According to r2SCAN, an In atom (neighbours O at 2.06, 2.08, 2.10 and 2.23 Å; nearest metal Zn at 3.00 Å; 2.46 Å from the defect) at an O vacancy holding two H (charge +1; as H2; the missing O was bonded to 2 In, 1 Ga and 1 Zn; nearest metals Zn at 2.2 Å, Ga at 2.3 Å, In at 2.6 Å, In at 2.6 Å and Ga at 3.2 Å) in low-density amorphous InGaZnO4 (4.75 g/cm³) (remark: a learned potential made the glass; this form is never the stable one in HSE06) has a s-channel spin population in the atom's projector augmented-wave sphere of 0.005 electrons, a p spin population ρp inside the atom's PAW sphere of 0.004 electrons and a spin-up minus spin-down d occupation in the atom's PAW sphere of 0.003 electrons.